compound  symmetry  method  bulk modulus [GPa]
Co4Ge4In2Sr  I-42m  DFT-r2SCAN  120
Ba2MgScSe5  Cmc21  r2SCAN+rVV10  40
CaCu4Mg  F-43m  DFT-r2SCAN  86
Al2BaGeSi  P3m1  DFT-r2SCAN  59
B5H2InO10  C2  DFT-r2SCAN  197
AlCr3V4  P4/mmm  DFT-r2SCAN  125
Ti2V2Co  I4/mmm  DFT-r2SCAN  158
Nb2MoRh9  P4/mmm  DFT-r2SCAN  280
BeTe2Zn  Cm  r2SCAN+rVV10  56
CNSbSc3  P-3m1  DFT-r2SCAN  116
CaGaInPd2  P4/nmm  DFT-r2SCAN  86
Cu4In2Ti3  P-3m1  DFT-r2SCAN  125